We ran a symmetry test for piezoelectricity on Ba3HfTi2O9 [P-3m1] and found that its largest harvesting figure e31,f²/ε is 0.0 GPa, its hydrostatic piezoelectric coefficient is 0.0 pC/N, its largest piezoelectric shear coefficient is 0.0 pC/N and its largest coupling of a shear thickness vibration is 0.0 %.
When TiSnF6 [R-3] is calculated with a symmetry test for piezoelectricity, the largest harvesting figure e31,f²/ε is 0.0 GPa, the hydrostatic piezoelectric coefficient is 0.0 pC/N, the largest piezoelectric shear coefficient is 0.0 pC/N and the largest coupling of a shear thickness vibration is 0.0 %.
When K2NaPO4 [Pnma] is calculated with a symmetry test for piezoelectricity, the largest harvesting figure e31,f²/ε is 0.0 GPa, the hydrostatic piezoelectric coefficient is 0.0 pC/N, the largest piezoelectric shear coefficient is 0.0 pC/N and the largest coupling of a shear thickness vibration is 0.0 %.
When lithium hydride [P63/mmc] is calculated with a symmetry test for piezoelectricity, the largest harvesting figure e31,f²/ε is 0.0 GPa, the hydrostatic piezoelectric coefficient is 0.0 pC/N, the largest piezoelectric shear coefficient is 0.0 pC/N and the largest coupling of a shear thickness vibration is 0.0 %.